DFT results

According to rev-vdW-DF2, O on Se's site beside O on Se's site in the same plane in free-standing monolayer 2H-WSe2 (remark: not checked against measurements) has an E$_b$ for neutral pair from neutral constituents (energy cost of separating the pair) of -0.06 eV. According to r2SCAN+rVV10, Ti on Mo's site beside O on S's site in free-standing monolayer 2H-MoS2 (remark: not checked against measurements) has an E$_b$ for neutral pair from neutral constituents (energy cost of separating the pair) of 0.46 eV.